Simulation summary

According to r²SCAN, La6NV (P4/nmm) has a ΔEf of -0.4 eV atom⁻¹. According to r2SCAN+rVV10, O2Si (I-43m) has a bulk elastic modulus of 20 GPa. Experimentally, O2Si (amorphous) has a bulk modulus of 38 GPa (293 K). According to r²SCAN, F6KNaTi (F-43m) has a magnetic moment of 0.0 μ_B/atom. According to r2SCAN+rVV10, Au3P3Ru (Pmn21) has a magnetic moment of 0.0 μ_B/atom.